formula & symmetry & case & method & calculated band gap [eV] \\
\hline
rhombohedral Ca2FN & No. 166 & start: r²SCAN & GW (G0W0 from r²SCAN) & 3.55 \\
monoclinic CaO11Ti5 & No. 14 & - & evGW0 & 4.94 \\
tetragonal GaMnSi & No. 139 & - & r²SCANh & 0.00 \\
tetragonal ordered Mg0.5Cd0.5Te & No. 115 & - & HSE06 & 2.29 \\
Ag4ScGa3(SO4)8 & C2/m & - & r²SCANh & 4.56 \\
orthorhombic HfO48Rh16W7 & No. 69 & - & HSE06 & 0.13 \\
α'-O4SiSr2 & - & - & HSE06 & 6.34 \\
rhombohedral Ag8InLa7O16 & No. 166 & - & B3LYP & 3.70 \\